Simulation summary

With r²SCAN, we obtain for an extra Be atom in amorphous NbN (relaxed from the largest voids, mean over sites) (remark: a learned potential made the glass) a m_Be at the local minimum of 0 μB and a nearest-neighbor distance of Be in the relaxed structure of 1.68 Å.
Calculations on Be migration by the interstitial mechanism in V2AlC in P63/mmc with r²SCAN yield a Be magnetic moment in the lowest-energy configuration of 0 μB, a ground-state relaxation volume of 6.4 Å³, a d<sub>min</sub>(Be-Al) in the lowest-energy configuration of 2.10 Å and a d<sub>min</sub>(Be-V) in the lowest-energy configuration of 2.65 Å.
Calculations on Be migration by the interstitial mechanism in Ti2AlC in P63/mmc with r²SCAN yield a Be magnetic moment in the lowest-energy configuration of 0 μB, a ground-state relaxation volume of 3.8 Å³, a d<sub>min</sub>(Be-Al) in the lowest-energy configuration of 2.20 Å and a d<sub>min</sub>(Be-Ti) in the lowest-energy configuration of 2.81 Å.
Calculations on Be on Ti's site in amorphous Ti42Si8N50 (mean over sites) with r²SCAN (remark: a learned potential made the glass) yield a magnetic moment of Be of 0 μB and a distance between Be and the closest atom of 1.70 Å.